Simulation summary

formula  symmetry  case  theory  remark  quadrupole coupling eQVzz/h of ⁵⁹Co [MHz]
monoclinic hafnium(IV) oxide  P21/c  Co interstitial (Co_i), charge +3, spin 1, about Ci symmetry, nucleus: Co with 4 O at 1.82 to 1.84 Å and 2 Hf at 2.59 Å, part of the defect and with the most spin  r2SCAN on HSE06 geometries  not checked against measurements  -66.2
Si (elemental silicon)  -  Co interstitial (Co_i), charge +1, spin 1, about Td symmetry, nucleus: Co with 10 Si at 2.42 to 2.74 Å, part of the defect and with the most spin  DD-PBE0 on HSE06 geometries  not checked against measurements  0.00
wurtzite ZnO  P63mc  Co on Zn's site, charge +1, spin 2, about Cs symmetry, nucleus: Co with 4 O at 1.86 to 1.89 Å, part of the defect and with the most spin  r2SCAN on HSE06 geometries  not checked against measurements  183